We ran SOGGA on Li2MnZrSe4 (P2/m) (spins alternating (010) planes) and found that its total magnetic moment per atom is 0.0 μ_B/atom.
We ran r²SCAN+rVV10 on Na3Mn2BiO6 (C2/m) (at 5 GPa) and found that its total magnetic moment per atom is 0.0 μ_B/atom.
We ran r2SCAN on MnCuZn6 (Fm-3m) (remark: not the ground state) and found that its total magnetic moment per atom is 0.4 μ_B/atom.
We ran TM on Mn3Fe2Co (Pm) and found that its total magnetic moment per atom is 1.6 μ_B/atom.